First-principles data

Q: What does Stillinger-Weber (force field) give for orthorhombic Zn7Se6Te (Imm2, No. 44)?
A: The Voigt–Reuss–Hill shear modulus is 30.40 GPa, the isotropic Young's modulus in the Voigt–Reuss–Hill (VRH) scheme is 79.59 GPa, the Poisson's ratio (Voigt–Reuss–Hill average) is 0.309, the polycrystalline longitudinal elastic wave velocity v_l is 4.550 km s⁻¹, the v_t (polycrystal) is 2.392 km s⁻¹ and the Debye temperature derived from elastic moduli is 277.5 K.

Q: What does PET-OMAD-S (machine-learned potential) give for orthorhombic Mg4CdSSe4 (Imm2, No. 44)?
A: The Voigt–Reuss–Hill shear modulus is 12.72 GPa, the isotropic Young's modulus in the Voigt–Reuss–Hill (VRH) scheme is 35.01 GPa, the Poisson's ratio (Voigt–Reuss–Hill average) is 0.377, the polycrystalline longitudinal elastic wave velocity v_l is 4.230 km s⁻¹, the v_t (polycrystal) is 1.882 km s⁻¹ and the Debye temperature derived from elastic moduli is 214.0 K.